{"compound": "amorphous InGaZnO4 quenched at 270 K/ps", "system": "O atom (neighbours Ga at 1.83 Å (which has 4 O), Ga at 1.87 Å (4 O), In at 2.16 Å (5 O); 2.41 Å from the defect) at an O vacancy (charge +2; the missing O was bonded to 3 In and 1 Ga; nearest metals In at 2.2 Å, In at 2.3 Å, Ga at 2.3 Å, In at 2.7 Å and In at 3.4 Å)", "method": "LAK ΔSCF on r2SCAN geometries", "remark": "not checked against measurements; a learned potential made the glass; the structure isn't a minimum in HSE06; without the cell's charged background, about 0.2 eV higher per unit of positive charge", "O 1s XPS binding energy shift vs. the mean over O atoms in the defect-free film [eV]": 1.40}
{"compound": "(10-10) surface of AlN with one NH2 group bonded to each outermost aluminum and one hydrogen atom to each outermost nitrogen", "system": "band of the symmetric N-H stretch of weakly hydrogen-bonded NH2 bonded to Al and Hf (one mode per cell) at the reacting site after the step N-H* + Hf(NMe2)4 → N-Hf(NMe2)3* + HNMe2, 0.9 nm² cell", "method": "r2SCAN+rVV10", "remark": "noisy force constants; the product may have lower forms", "wave number (harmonic) [cm^-1]": 3371, "harmonic band position after H → D exchange [cm^-1]": 2439}
{"compound": "C2H2 on Si-terminated hexagonal MoSi2(10-11)", "method": "optB88-vdW//rev-vdW-DF2", "remark": "the same calculation in rev-vdW-DF2 missed its lab check on binding energies", "harmonic ΔG_ads at 200 °C, 10 Pa [eV]": -1.35, "harmonic ΔG_ads at 300 °C, 10 Pa [eV]": -1.09, "harmonic ΔG_ads at 400 °C, 10 Pa [eV]": -0.82}
{"compound": "nickel monosilicide", "space_group": "Pnma", "system": "MnP-type structure, axes b < a < c, in shear on (101) along [010], other stresses relaxed", "method": "r2SCAN", "elastic strain energy per atom at a shear strain of 1.4% [meV/atom]": 0.9, "elastic strain energy per atom at a shear strain of 3.5% [meV/atom]": 5.9, "elastic strain energy per atom at a shear strain of 7% [meV/atom]": 23.4, "elastic strain energy per atom at a shear strain of 8.8% [meV/atom]": 36.2, "elastic strain energy per atom at a shear strain of 10.5% [meV/atom]": 51.2, "elastic strain energy per atom at a shear strain of 11.4% [meV/atom]": 59.6}